orthorhombic NbRuB (201) surface in Pmma, orthorhombic; r2SCAN; r2SCAN E$_{ads}$(H$_2$O, molecular) -1.03 eV
tetragonal Ni$_5$Rh$_4$ (301) surface in I4/mmm, tetragonal; r2SCAN; r2SCAN E$_{ads}$(H$_2$O, molecular) -0.50 eV
hexagonal Zr$_5$FeSb$_3$ (10-10) surface in P6$_3$/mcm, hexagonal; r2SCAN; r2SCAN E$_{ads}$(H$_2$O, molecular) -1.07 eV
tetragonal Nb$_7$W (114) surface in I4/mmm, tetragonal; r2SCAN; r2SCAN E$_{ads}$(H$_2$O, molecular) -0.72 eV
hexagonal LaMg$_3$Sb$_3$ (10-10) surface in P6$_3$/mmc, hexagonal; r2SCAN; r2SCAN E$_{ads}$(H$_2$O, molecular) -1.19 eV
orthorhombic Mn$_5$Ga (010) surface in Cmmm, orthorhombic; r2SCAN; r2SCAN E$_{ads}$(H$_2$O, molecular) -0.55 eV
ZrPt2Cu in Pmmn, (001) surface; r2SCAN; r2SCAN E$_{ads}$(H$_2$O, molecular) -0.63 eV
hexagonal La$_5$MgIn$_3$ (10-10) surface in P6$_3$/mcm, hexagonal; r2SCAN; r2SCAN E$_{ads}$(H$_2$O, molecular) -0.85 eV
famatinite InGa$_3$As$_4$ (102) surface; r2SCAN; r2SCAN E$_{ads}$(H$_2$O, molecular) -0.83 eV
bcc tantalum (110) surface; r2SCAN; r2SCAN E$_{ads}$(H$_2$O, molecular) -0.68 eV
MoRu3 in P-6m2, (0001) surface; r2SCAN; r2SCAN E$_{ads}$(H$_2$O, molecular) -0.51 eV
orthorhombic La$_3$Ru$_8$B$_6$ (010) surface in Fmmm, orthorhombic; r2SCAN; r2SCAN E$_{ads}$(H$_2$O, molecular) -0.95 eV